Simulation summary

W3MoO12 (#107), -3% biaxial strain in the (001) plane by PW91 (remark: doubtful: the gap is so narrow that the bands may be inverted) => electron band mass 0.23 mₑ